Zn2AuMg5 (I4/mcm) by r²SCAN -> ε2 at 3 eV excluding the intraband (Drude) term 5.4, ε2 at 5 eV excluding the intraband (Drude) term 1.6
C2H5FeN2O3S (C2/c) by r2SCAN+rVV10 -> DOS effective mass md* of the conduction band 13 m₀, CB effective density of states at 300 K 1.1e+21 per cm³, energy separation to the next conduction band of the same spin 0.00 eV, effective mass of a hole (m*h) 4.6 m₀, mdh* 6.2 m₀, 300 K effective density of valence-band states NV 3.9e+20 per cm³
C18H16CdN14O2 (P-1) by HSE06 -> calculated band gap Eg 4.3 eV
V2Ba2Te2O11 (P21/m) by r²SCAN -> bulk elastic modulus 46 GPa